Formula & Symmetry & System & Functional & Remark & Result & experimental value \\
\hline
Nb2Mo2AlC3 & P6_3/mmc, no. 194 & chlorine interstitial & r2SCAN & - & binding energy of one added Cl atom -0.91 eV; volume that one added Cl atom takes up 14.7 Å³; change of the cell's net moment with one Cl atom added 0.00 μB & - \\
ZnAlAsS & R3m, no. 160 & - & r²SCAN+rVV10 & no self-trapped carrier was found & hole self-trapping energy 0.00 eV & - \\
Zn16Se15Br & Cm & - & PBEsol & - & net moment 0.0 μB per atom & - \\
Ho2V2O7 pyrochlore & - & - & r2SCAN & - & bulk modulus 217 GPa & - \\
Zr5Ge3(0001) slab & P6_3/mcm, no. 193 & - & r2SCAN & - & adsorption energy of H by r2SCAN -1.64 eV & - \\
Cu2CdSiS4 & Pc, no. 7 & - & HSE06 & - & calculated least direct gap 2.54 eV; calculated band gap with spin-orbit coupling 2.54 eV & Cu2CdSiS4 (orthorhombic, Pmn21): band gap 2.45 eV; Cu2CdSiS4 (wurtz-stannite, Pmn21): band gap 2.45 eV (300 K, indirect) \\
ordered Hf2.5Zr2.5Ga3(100) slab & Amm2, no. 38 & - & r2SCAN & - & surface energy 1.9 J/m² & - \\
Ti3InN(100) slab & Pm-3m, no. 221 & - & RPBE & on the Ti2N side of (100), with the saddle 1.29 eV below the gas & barrier to splitting gaseous N2 in RPBE 0.00 eV & - \\
CaMgZnP2 & P3m1 & (01-12) surface & r2SCAN & - & surface energy 0.8 J/m² & - \\
Y2ZnO4 & C2/m, no. 12 & - & r2SCAN & - & bulk modulus 130 GPa & - \\
B27 iron monoboride(210) slab & - & - & r2SCAN & - & work function 5.0 eV & FeB (Pnma): work function 3.6 eV \\
rock-salt RbBr & Fm-3m & (100) surface & r²SCAN+rVV10 & - & semilocal ionisation energy 6.16 eV; semilocal electron affinity 1.30 eV & - \\